crystal  space group  system  functional  remark  result
CuZr  R-3m  -  AM05  -  N(E) within ~0.4 eV of EF 1.107 states/eV per atom
NiAs-type NiBi  P63/mmc  Sb substituting for Bi, 25% Sb  PBEsol  -  N(E) within ~0.4 eV of EF 0.615 states/eV per atom
RuCu2Al6  P-3m1  Fe substituting for Ru, 1 in 4  PBE  -  N(E) within ~0.4 eV of EF 0.424 states/eV per atom; spin polarisation near the Fermi level -7.97 %; total magnetization of the cell 1.302 μB; largest on-site spin moment 0.962 μB
MoSi2-type Hf2Cu  -  neutral interstitial oxygen (O_i), 27 atoms per supercell  TPSS  -  N(E) within ~0.4 eV of EF 0.584 states/eV per atom
B2 CoFe  Pm-3m  Cu substituting for Co, 1 in 16  PBEsol  doubtful  N(E) within ~0.4 eV of EF 0.684 states/eV per atom; spin polarisation near the Fermi level -55.45 %
rhombohedral Hf2Mo2C3  R3m  tungsten substituting for molybdenum (W_Mo) (3-fold site), 1 of 8 replaced  PBEsol  -  N(E) within ~0.4 eV of EF 0.431 states/eV per atom
rhombohedral SnHfGe2  R3m  arsenic substituting for germanium (As_Ge) (next to 3 Hf and 1 Sn), 25% As-doped  PBEsol  -  N(E) within ~0.4 eV of EF 0.419 states/eV per atom
cubic NaPd3O4  Pm-3n  neutral sodium-on-palladium antisite (Na_Pd), 32 atoms per supercell  LAK  doubtful  N(E) within ~0.4 eV of EF 0.483 states/eV per atom
SrPd2As2  I4/mmm  neutral As vacancy, 25-atom cell  PBE  -  N(E) within ~0.4 eV of EF 0.456 states/eV per atom
Co4NiSi10  C2/m  neutral Si interstitial, 45-atom cell  r2SCAN  -  N(E) within ~0.4 eV of EF 0.204 states/eV per atom
InGaTe2  R-3m  As substituting for Te, 7.14% As  PBE  -  N(E) within ~0.4 eV of EF 0.411 states/eV per atom
cubic Ni7Pt  Fm-3m  -  revTPSS  -  N(E) within ~0.4 eV of EF 1.350 states/eV per atom; spin polarisation near the Fermi level -63.40 %; largest on-site spin moment 0.775 μB
orthorhombic TiRuIr2O8  Pmmm  nitrogen substituting for oxygen (N_O) (next to 2 Ir and 1 Ru), 1 of 16 replaced  PBE  -  N(E) within ~0.4 eV of EF 0.501 states/eV per atom
Zr5AlSn3  P63/mcm  -  PBEsol  -  N(E) within ~0.4 eV of EF 0.616 states/eV per atom
rhombohedral AlTaCSi  R3m  antimony substituting for silicon (Sb_Si), 1 of 7 replaced  PBE  -  N(E) within ~0.4 eV of EF 0.285 states/eV per atom
orthorhombic HfTaNb2C4  Cmmm  oxygen substituting for carbon (O_C) (next to 2 Hf, 2 Nb and 2 Ta), 12.5% O-doped  PBE  -  N(E) within ~0.4 eV of EF 0.297 states/eV per atom